Calculated properties

r2SCAN+rVV10 predicts that rhombohedral K3Li2Be6F17 in R3, #146 has a V/N of 12 Å^3/atom. DFT-r2SCAN predicts that monoclinic Na2CuIO6 in P2_1/c, #14 has a V/N of 11 Å^3/atom. r2SCAN0 predicts that rhombohedral K3AcBr6 in R3, #146 has a V/N of 41 Å^3/atom. r2SCAN+U predicts that orthorhombic chromium orthoniobate in Imma, #74 has a V/N of 11 Å^3/atom. DFT-HSE06 gives KCr2F6 in P21/c a V/N of 15 Å^3/atom. DFT-r2SCAN gives cubic Li2LaGe in Fm-3m, #225 a V/N of 19 Å^3/atom. r2SCAN+rVV10 predicts that orthorhombic CaCd2MnTe4 in Pmn2_1, #31 has a V/N of 36 Å^3/atom. r2SCAN+rVV10 gives trigonal MnIBr in P3m1, #156 a V/N of 30 Å^3/atom.